Simulation summary

Q: What does revPBE give for LuBiAl2O6 (R3)?
A: The harmonic mean of the directional hole effective masses is 1.617 m_e.

Task: estimate the PBE result for the (001) surface of Cu2As (P4/nmm) (5.9 Å film).
Answer: electronic density of states near the Fermi level (within about 0.2 eV) 0.464 states/eV per atom

Q: What does HSE03 give for the (001) surface plane of aluminium tantalate (AlTaO4) (C2/m) (18.4 Å thick)?
A: The VBM depth below vacuum is 7.8 eV.

Task: estimate the r2SCAN+rVV10 result for a neutral interstitial oxygen atom (O_i) in Cd2HgZn2S5 (R3m) (supercell size: 30 atoms).
Answer: calculated maximum bandgap in the neighbourhood of the Fermi energy 0.884 eV and calculated energy separation between the highest filled and lowest empty states 0.884 eV

Task: estimate the PBE result for InGaAs2 (R3m).
Answer: ΔE_f -0.3 eV/atom

Task: estimate the rSCAN result for the (110) surface of B2 TiZn (Pm-3m) (6.6 Å film) (remark: doubtful: it includes the strain energy of another functional's geometry).
Answer: surface energy σ 2.0 J/m2

Task: estimate the SevenNet-0 (machine-learned potential) result for NiZnInSb (P3m1).
Answer: lowest optical-branch frequency at the BZ center (negative for an imaginary mode) 76.34 cm-1

Task: estimate the PBEsol result for the (11-20) surface plane of Mg3ZnSe4 (R-3m) (9.6 Å thick).
Answer: surface energy σ 0.7 J/m2